* HfCuGe2 (P4/nmm), (101) facet, 6.9 Å film: rev-vdW-DF2 average DOS within approximately ±0.2 eV of the Fermi level 0.620 states/eV per atom
* Au5Cu4Ge (P4/mmm), (110) facet, 4.4 Å film: r2SCAN average DOS within approximately ±0.2 eV of the Fermi level 0.360 states/eV per atom